[r2SCAN meta-GGA] FeRh2Ir8 (C2/m): elastic constant (C44) = 233 GPa, elastic constant (C55) = 163 GPa, elastic constant (C66) = 233 GPa, elastic constant (C15) = -31.4 GPa, elastic constant (C25) = -1.2 GPa, elastic constant (C35) = 34.9 GPa
[r2SCAN meta-GGA] Nb2CuSn (P4/mmm): elastic constant (C11) = 184 GPa, elastic constant (C12) = 184 GPa, elastic constant (C13) = 114 GPa, elastic constant (C33) = 246 GPa, elastic constant (C44) = 102 GPa, elastic constant (C66) = 116 GPa
[r2SCAN meta-GGA] Ce2SnO2 (I4/mmm): wavelength (dip in reflectance) = 440 nm, reflectance (dip in reflectance) = 16 %
[r2SCAN meta-GGA] KNaCuSi4O10 (P-1): bulk modulus = 49 GPa
[r2SCAN meta-GGA] Ag3Mg2F7 (I4/mmm): mean Bader charge (Ag) = 0.79 e, mean Bader charge (Mg) = 1.79 e, mean Bader charge (F) = -0.85 e
[r2SCAN meta-GGA] Ac3Ru2O10 (C2/m): sizes of spin moments (with spin-orbit coupling, Ru) = 0.96 μB
[r2SCAN meta-GGA] Rb3Cd2ZnF9 (P-3m1): formation energy = -2.8 eV per atom
[r2SCAN+rVV10] C8H14Cl4CuN4S2 (P-1): energy above hull = 198 meV/atom, cohesive energy = 4.20 eV/atom, density = 1.83 g/cm³
[r2SCAN meta-GGA] HfNb2Co9 (R-3m): volume = 13 Å³ per atom
[r2SCAN meta-GGA] HfTiRh (P4/nmm): colour CIELAB (L*) = 82, colour CIELAB (a*) = -3, colour CIELAB (b*) = 13, colour CIELAB (C*) = 13
[r2SCAN+rVV10] NaYUS4 (Imma): nearest neighbours (U–S) = 2.70 Å, nearest neighbours (Na–S) = 2.72 Å, nearest neighbours (Y–S) = 2.74 Å
[HSE06 hybrid DFT] Cm2AuP2O (C2/m): calculated least direct gap = 0.18 eV
[r2SCAN+rVV10] Ba3InSe4Cl (I4/mcm): electrons per atom (filled shells, Ba 5p) = 6.0, band centre from the valence band top (filled shells, Ba 5p) = -12.34 eV, electrons per atom (filled shells, In 5s) = 1.0, band centre from the valence band top (filled shells, In 5s) = -6.00 eV, electrons per atom (filled shells, In 5p) = 1.7, electrons per atom (filled shells, Se 4p) = 5.1
[r2SCAN meta-GGA] CaMn4Al8 (I4/mmm): states at the Fermi level per eV per atom of its element (Ca 3d) = 0.29, states at the Fermi level per eV per atom of its element (Mn 3d) = 0.75, states at the Fermi level per eV per atom of its element (Al 3p) = 0.21
[HSE06 hybrid DFT] K2CoCl4 (P21/c): calculated least direct gap = 4.75 eV
[r2SCAN meta-GGA] YPd14Au (P4/mmm): permittivity at 633 nm (ε1) = -12, permittivity at 633 nm (ε2) = 17